DFT results

r²SCAN+rVV10 predicts that C₁₇H₁₅BrO₂S (No. 2) has an effective mass of electrons of 14.00 m_0.
r²SCAN+U gives CaNiAs₂O₇ (No. 14) an effective mass of electrons of 0.62 m_0.
DFT-r2SCAN gives Hg₂Mo₂O₇ (No. 2) an effective mass of electrons of 1.00 m_0.
DFT-r2SCAN gives Mn₂ZrSe₄ (No. 91) an effective mass of electrons of 0.40 m_0.
r²SCAN+rVV10 predicts that C₁₆H₁₅N₃O₅ (No. 2) has an effective mass of electrons of 13.00 m_0.
DFT-r2SCAN gives BiAlTeO6 (P312) an effective mass of electrons of 0.70 m_0.
DFT-r2SCAN predicts that PbCdO3 (Pnma) has an effective mass of electrons of 0.13 m_0.
DFT-r2SCAN gives Ac₂MgZrO₆ (No. 14) an effective mass of electrons of 2.10 m_0.
DFT-r2SCAN predicts that CaMg₅P₄ (No. 164) has an effective mass of electrons of 0.49 m_0.
r²SCAN+rVV10 predicts that Ba2Sb3 (P21/c) has an effective mass of electrons of 0.57 m_0.
DFT-r2SCAN predicts that PdPtTeO6 (P-31c) has an effective mass of electrons of 1.50 m_0.
r²SCAN+rVV10 gives vacancy-ordered double perovskite Cs₂TeCl₆ an effective mass of electrons of 0.64 m_0.